Calculated properties

compound & symmetry & case & expt. & theory & result \\
\hline
BiTe & P$\bar{3}$m1 & sulfur replacing tellurium (site 3 of 3), 1 of 18 replaced & - & rVV10 & unit-cell edge length a 4.508 angstrom; c 24.35 angstrom; average distance from the dopant site to its 3 nearest neighbors 2.846 angstrom; volumetric strain based on volume per atom -1.097 % \\
HfZr$_3$O$_8$ & Amm2 & - & - & PBEsol & unit-cell edge length a 3.578 angstrom; b-axis lattice constant 7.154 angstrom; c 10.33 angstrom \\
GeSi$_4$ & C2 & - & - & PBEsol & unit-cell edge length a 12.24 angstrom; b-axis lattice constant 5.475 angstrom; c 8.656 angstrom \\
zinc-blende SnGe & - & arsenic replacing germanium, 25% As doping & - & PBE & unit-cell edge length a 6.269 angstrom; average distance from the dopant site to its 4 nearest neighbors 2.752 angstrom; volumetric strain based on volume per atom 3.111 % \\
Si$_2$CGe & Pmm2 & gallium replacing silicon (next to 2 Ge and 2 Si), 1 of 16 replaced & - & r2SCAN & unit-cell edge length a 3.240 angstrom; b-axis lattice constant 3.662 angstrom; c 5.204 angstrom; average distance from the dopant site to its 4 nearest neighbors 2.400 angstrom; volumetric strain based on volume per atom -0.560 % \\
Zr$_2$AlN & P6$_3$/mmc & phosphorus replacing nitrogen, 1 of 8 replaced & - & PBE & unit-cell edge length a 3.297 angstrom; c 14.43 angstrom; average distance from the dopant site to its 6 nearest neighbors 2.433 angstrom; volumetric strain based on volume per atom 2.923 % \\
TiZr$_2$N$_3$ & P$\bar{3}$m1 & - & - & PBE & unit-cell edge length a 3.180 angstrom; c 7.747 angstrom; mass per unit volume 6.665 g/cm³; mean nearest-neighbour distance 2.229 angstrom; smallest interatomic separation 2.184 angstrom \\
4Hb-TaSe$_2$ & P6$_3$/mmc & bismuth replacing selenium (site 1 of 2), 1 of 24 replaced & - & PBE+D3(BJ) & unit-cell edge length a 3.430 angstrom; c 24.72 angstrom; average distance from the dopant site to its 3 nearest neighbors 2.957 angstrom; volumetric strain based on volume per atom 0.638 % \\
SnGeSeTe & Pmn2$_1$ & bismuth replacing tin, doped with 12.5% bismuth, biaxially strained by -3% in the ordered crystal's own (010) plane & - & rev-vdW-DF2 & unit-cell edge length a 4.076 angstrom; b-axis lattice constant 11.91 angstrom; c 4.337 angstrom; average distance from the dopant site to its 5 nearest neighbors 2.936 angstrom; volumetric strain based on volume per atom -0.815 % \\
Li2Sr2CTe & Pmn21 & - & - & PBEsol & unit-cell edge length a 4.110 angstrom; b-axis lattice constant 7.515 angstrom; c 8.452 angstrom; mass per unit volume 4.183 g/cm³; mean nearest-neighbour distance 2.526 angstrom; smallest interatomic separation 2.223 angstrom \\
MgZn & Pmmn & - & - & PBE & unit-cell edge length a 3.083 angstrom; b-axis lattice constant 4.845 angstrom; c 4.950 angstrom; mass per unit volume 4.028 g/cm³; mean nearest-neighbour distance 2.850 angstrom; smallest interatomic separation 2.850 angstrom \\
SnPbSSe & - & sheet & - & LDA & unit-cell edge length a 4.136 angstrom; b-axis lattice constant 4.257 angstrom; out-of-plane distance between the outermost atoms 2.788 angstrom \\
B2 CoAl & Pm$\bar{3}$m & - & a = 2.86 Å (CsCl type), density = 6.14 g/cm³ (B2, from lattice parameters) & PBEsol & unit-cell edge length a 2.830 angstrom; mass per unit volume 6.296 g/cm³; mean nearest-neighbour distance 2.451 angstrom; smallest interatomic separation 2.451 angstrom \\
Bi$_2$Te$_3$ & R$\bar{3}$m & - & a = 4.383, c = 30.487 Å (293 K, maximum-melting composition, slightly Bi-rich) & PBE+D3(BJ) & unit-cell edge length a 4.386 angstrom; c 30.29 angstrom \\
GaP & C2/m & - & GaP (F-43m): density = 4.13 g/cm³ (theoretical density) & r2SCAN & unit-cell edge length a 6.652 angstrom; b-axis lattice constant 3.841 angstrom; c 6.744 angstrom; mass per unit volume 4.110 g/cm³; mean nearest-neighbour distance 2.288 angstrom; average distance between P and its 4 nearest neighbours 2.333 angstrom \\
LuAlO$_3$ & R32 & - & - & LDA & unit-cell edge length a 5.215 angstrom; c 13.64 angstrom \\
CoNi$_3$Si$_8$ & Cmmm & germanium replacing silicon (next to 2 Co, 2 Ni and 6 Si), 6.25% Ge doping & - & PBEsol & unit-cell edge length a 7.608 angstrom; b-axis lattice constant 10.74 angstrom; c 3.799 angstrom; average distance from the dopant site to its 10 nearest neighbors 2.555 angstrom; volumetric strain based on volume per atom 1.155 % \\
HfC & I4/mmm & oxygen replacing carbon, +1% (001) epitaxial strain, dopant fraction 1/16 & - & PBEsol & unit-cell edge length a 3.289 angstrom; c 4.582 angstrom; average distance from the dopant site to its 6 nearest neighbors 2.363 angstrom; volumetric strain based on volume per atom -0.102 % \\
MgZn4S4Se & R3m & - & - & r2SCAN & unit-cell edge length a 3.886 angstrom; c 47.68 angstrom; mass per unit volume 3.938 g/cm³; mean nearest-neighbour distance 2.355 angstrom; smallest interatomic separation 2.327 angstrom \\
Ge$_2$SiN$_4$ & I$\bar{4}$2d & gallium replacing germanium, 1 of 8 replaced & - & r2SCAN & unit-cell edge length a 6.753 angstrom; c 6.614 angstrom; average distance from the dopant site to its 4 nearest neighbors 1.914 angstrom; volumetric strain based on volume per atom 0.847 % \\
Ga$_3$AlP$_3$As & Amm2 & - & - & PBE & unit-cell edge length a 3.937 angstrom; b-axis lattice constant 7.868 angstrom; c 11.12 angstrom \\
Ba$_5$Si$_3$ & P4/ncc & lanthanum replacing barium (13-fold site), 1 of 20 replaced & - & PBE & unit-cell edge length a 8.444 angstrom; c 16.70 angstrom; average distance from the dopant site to its 13 nearest neighbors 3.704 angstrom; volumetric strain based on volume per atom -1.499 % \\
NiIrSi$_2$ & Pmn2$_1$ & - & - & r2SCAN & unit-cell edge length a 3.449 angstrom; b-axis lattice constant 5.231 angstrom; c 5.889 angstrom \\
Rh$_5$PtB$_6$ & R32 & - & - & PBEsol & unit-cell edge length a 5.926 angstrom; c 11.95 angstrom \\